Simulation summary

When LiAg2Cl3 (#164) is calculated with r²SCAN, the net magnetic moment μ is 0.0 Bohr magnetons per atom.
We ran HSE on CsNa7S20 (#15) and found that its ΔH_f is -0.6 eV per atom.
We ran r2SCAN+rVV10 on La2PdS5 (#139) and found that its ΔH_f is -1.4 eV per atom.
When the (100) face of Mn5SiO12 (#65) is calculated with r²SCAN, the surface energy is 1.2 J/m².
When Ta5Ge (#165) is calculated with r²SCAN, the ΔH_f is -0.2 eV per atom.
When CaFeO3 (R-3c) is calculated with r2SCAN+U, the average volume per atom is 11 Å^3/atom.
We ran r2SCAN+U on orthorhombic LaFeO3 (#62) and found that its ρ_calc is 6.60 g/cm^3 and its energy above the convex hull of competing phases is -81 meV per atom. As measured, it has a density of 6.656 g/cm³ (orthorhombic perovskite, Pbnm setting, X-ray density).
We ran r²SCAN on Y2Cr3Sn5 (#38) and found that its ρ_calc is 6.77 g/cm^3, its energy above the convex hull of competing phases is 63 meV per atom, its cohesive energy per atom is 3.82 eV per atom and its density of states at the Fermi level is 0.30 per eV per atom.